compound & symmetry & system & functional & remark & ordinary Hall coefficient for ω$_{cτ}$ ≪ 1 at 295 K (R$_{H}$ < 0 for electrons) [×10⁻¹⁰ m³/C] \\
\hline
cubic LiMgAuSn & F$\bar{4}$3m, #216 & crystal structure from r2SCAN & r²SCAN+SOC + Boltzmann transport with a constant relaxation time & the same calculation in r2SCAN missed its lab check on Hall coefficients for a constant mean free path; the lattice has imaginary phonons at 295 K in one or more functionals & 10.2 \\